r2SCAN gives an In atom (bonded to 6 O; 3.93 Å from the defect) at an O vacancy (charge 0; the missing O was bonded to 2 In and 2 Zn; nearest metals Zn at 1.7 Å, In at 1.9 Å, In at 2.1 Å, Zn at 2.6 Å and Zn at 3.2 Å) in melt-quenched amorphous InGaZnO4 (quench rate 270 K/ps) (remark: such values missed their lab check, which had only other elements; a learned potential made the glass) a ¹¹⁵In nuclear quadrupole coupling constant (C_Q) of -161 MHz and an EFG asymmetry parameter η of 0.67.